DFT results

With r²SCAN, we obtain for La2Cu4AgSn3 (P-4m2, no. 115) an optical absorption per unit volume of a small spherical particle in water between 400 and 700 nm of 19 μm²/μm³ and an optical absorption per unit volume of a small spherical particle in water between 700 and 1350 nm of 6.4 μm²/μm³.